Calculated properties

InGaZnO4 (amorphous), Ga atom (bonded to 5 O; to 6 O without the defect; 2.54 Å from the defect) at an O vacancy (charge +2; the missing O was bonded to 1 In, 2 Ga and 1 Zn; nearest metals Ga at 2.3 Å, In at 2.4 Å, Ga at 2.5 Å, Ga at 2.8 Å and Zn at 2.9 Å) by HSE06 on r2SCAN geometries (remark: such values missed their lab check; a learned potential made the glass) → quadrupole coupling C_Q of ⁷¹Ga 13.4 MHz
amorphous Ga2O3, Ga atom (bonded to 5 O; 2.41 Å from the defect) at an O vacancy (charge 0; the missing O was bonded to 3 Ga; nearest metals Ga at 1.3 Å, Ga at 1.7 Å, Ga at 2.4 Å, Ga at 3.3 Å and Ga at 3.7 Å) by LAK on r2SCAN geometries (remark: such values missed their lab check; a learned potential made the glass) → quadrupole coupling C_Q of ⁷¹Ga 11.4 MHz
amorphous oxide of Ga and Zn in the atomic ratio 5:1, Ga atom (bonded to 4 O; 3.42 Å from the defect) at an O vacancy holding two H (charge +2; as one H on metal and a hydroxyl; the missing O was bonded to 3 Ga; nearest metals Ga at 1.8 Å, Ga at 1.9 Å, Ga at 2.2 Å, Ga at 3.4 Å and Ga at 3.7 Å) by HSE06 on r2SCAN geometries (remark: such values missed their lab check; a learned potential made the glass) → quadrupole coupling C_Q of ⁷¹Ga 26.7 MHz